Simulation summary

low-cristobalite SiO2(101) (single-silanol coverage: 4.9 nm⁻²), band of the antisymmetric C-H stretch of CH3 bonded to Mo (one mode per cell) at the reacting site after the step O-MoCl4* + AlMe3 → O-MoMeCl3* + AlMe2Cl (earlier: MoCl5 binds at O-H and loses Cl as HCl), computational cell 1.6 nm² in area; rev-vdW-DF2 (remark: such values missed their lab check in r2SCAN+rVV10; the product may have lower forms); wave number (harmonic): 3069 cm^-1